Calculated properties

tetragonal BaAuInGe2 (space group I4mm) by r²SCAN => average Bader volume of Ba 26.8 Å³, average Bader volume of Au 26.7 Å³, average Bader volume of In 24.1 Å³, average Bader volume of Ge 22.8 Å³
orthorhombic CrCmS3 (space group Pnma) by r²SCAN => effective mass of electrons along the crystallographic b axis 0.38 mₑ, electron mass parallel to the a-axis 0.61 mₑ, effective electron mass in the c direction 0.93 mₑ
rhombohedral YbSnF6 (space group R-3) by r²SCAN => electronic density of states at the Fermi level N(E_F) 0.47 per eV per atom
monoclinic Ba2ZnPN (space group P2_1/m) by r2SCAN+rVV10 shifted to the HSE06 gap => n(0) 2.75, ε_inf 7.55, optical constant n at 589 nm 3.48, birefringence in the long-wavelength limit 0.354, birefringence at a wavelength of 589 nm 0.503, direct absorption onset at α = 1 μm⁻¹ 1.77 eV
hexagonal Sr2Zn6Sn3 (space group P-62m), tin-119 Mössbauer spectra by r²SCAN => isomer shift (IS) at the Sn site relative to CaSnO3 or SnO2 1.80 mm/s, Mössbauer quadrupole splitting of tin 0.45 mm/s, tin electric field gradient (V_zz) -5.36 ×10²¹ V/m², EFG asymmetry parameter η at the Sn site 0.25
triclinic KAlH4P4O14 (space group P-1) by r2SCAN+rVV10 => hole mass m_h at 9 degrees from [1−11] 2.0 mₑ, effective mass of holes at 26° to the bc-plane normal 6.2 mₑ, hole mass m_h at 7 degrees from [111] 31 mₑ
orthorhombic CaDyCuSe3 (space group Cmcm) by r²SCAN => m_e* 0.67 mₑ
Hf2Zn3Al (space group Fmmm) by r²SCAN => electronic density of states at the Fermi level N(E_F) 0.39 per eV per atom